Compound	Space group	Case	Functional	Result
monoclinic Cu2MgTiO4	P2/m, #10	-	r2SCAN	average volume per atom 11.3 Å³ per atom
trigonal GeSiTe3	P-31m, #162	-	r²SCAN+rVV10	magnetization M 0.00 μB/atom
cubic CaCdSi	F-43m, #216	-	r²SCAN+rVV10	elastic shear modulus 33 GPa; Young's modulus (Y) 82 GPa
WTeSe	P-3m1	-	G0W0@r²SCAN, with spin-orbit coupling where it matters, averaged at 300 K, over all directions	average electron effective mass (G0W0) 0.53 m_0
tetragonal Zn4BeO5	I-4, #82	-	TASK	theoretical E_g^dir − E_g (TASK) 0.00 eV
cubic Cs4B6Bi3Sb8	F23, #196	-	HSE06	theoretical VBM–CBM gap 0.97 eV
orthorhombic Na2Pt3Pb5	Cmc2_1, #36	-	isotropic Eliashberg theory in r²SCAN	isotropic Eliashberg T_c 1.9 K
Ti(NH3)2(CH4)F4·H2O	P1	(10-1) surface	r²SCAN+rVV10	surface energy γ 0.15 J m-2
monoclinic Mg2Be2Al2Te7	C2, #5	-	r2SCAN	elastic shear modulus 21 GPa; Young's modulus (Y) 53 GPa
trigonal CuSi2P3	P3_1, #144	-	r²SCAN+rVV10	heat of formation -0.27 eV/atom
chalcopyrite Ga0.5Al0.5P	-	-	G0W0@r²SCAN	theoretical E_g,dir − E_g (G0W0, no excitonic effects) 0.00 eV
monoclinic RaBa2SrCe4As8	C2/m, #12	-	r2SCAN	average volume per atom 30.9 Å³ per atom
tetragonal Na2CuSbSe4	I-42m, #121	-	HSE06	theoretical VBM–CBM gap 1.30 eV
Sc2TcCu	Pmma	-	r2SCAN	average volume per atom 17.0 Å³ per atom
cubic ordered Nb3Sn0.25Ge0.75(312) surface	Fm-3, #202	-	r2SCAN	surface energy γ 2.07 J m-2
rhombohedral Mg6VO7	R-3, #148	-	r²SCAN+U	magnetization M 0.00 μB/atom